Simulation summary

[HISS] monoclinic hafnium dioxide, Sc on the Hf site paired with the Cu interstitial, net spin 0 μB at charge 0 and 1 μB at charge -1, in a metastable form at charge 0 (remark: one charge is never the lowest (negative U); such values missed their lab check): vertical photoionization energy for electron emission from charge state -1 = 2.03 eV
[HSE06] rutile titanium(IV) oxide in P42/mnm, no. 136, Fe on the Ti site, net spin 4 μB at charge 0 and 5 μB at charge -1 (remark: depends on the cell's size; the host also self-traps holes; such energies were too low in their lab check): E_abs for hole photoemission to the valence band from q = 0 (vertical) = 1.96 eV
[HISS] α-aluminium oxide in R-3c, no. 167, Ge on the Al site, net spin 0 μB at charge -1 and 1 μB at charge -2 (remark: one charge is never the lowest (negative U); such values missed their lab check): vertical photoionization energy for electron emission from charge state -2 = 2.86 eV, vertical photoluminescence energy for hole capture at charge -2 = 6.58 eV
[HSE06] ordered Hf0.5Zr0.5O2 in Pc, no. 7, Ta on the Hf site, net spin 1 μB at charge 0 and 2 μB at charge -1 (remark: such energies were too low in their lab check): vertical photoionization energy for electron emission from charge state -1 = 1.37 eV